| formula | space group | system | theory | remark | result |
|---|---|---|---|---|---|
| SnSi6C | #6 | under biaxial strain of -1.5% in the (100) plane | r2SCAN+rVV10 | - | calculated electronic band gap 0.00 eV |
| ZnLaAg2 | #166 | in the unit cell of MgLaAg2 | WC | without LO-TO splitting | highest Γ-point phonon frequency 152 cm-1 |